Within r2SCAN meta-GGA, Mn3FeSi [P213] (remark: the magnetic order is undecided) is found to have a maximum local magnetic moment of 3.50 μ_B, a μ_0M_s of 0.00 T, a modulus of the electron spin polarization P(EF) of 0.0 % and an energy change from FM to the most stable non-FM ordering of -72 meV per magnetic atom. BaAgO2 [P4/mmm] was studied in r2SCAN meta-GGA, where its theoretical density equals 6.87 g/cc, its energy above the lowest-energy combination of other phases equals -16 meV/atom, its atomisation energy per atom equals 4.27 eV/atom and its density of states at the Fermi level equals 0.15 per eV per atom. Within DFT (PBEsol), dipotassium cyanamide [C2/m] is found to have a theoretical density of 2.23 g/cc. MgTiPt2As2 [R3m] was studied in r2SCAN meta-GGA, where its theoretical density equals 9.34 g/cc, its energy above the lowest-energy combination of other phases equals 27 meV/atom, its atomisation energy per atom equals 4.75 eV/atom and its density of states at the Fermi level equals 0.12 per eV per atom.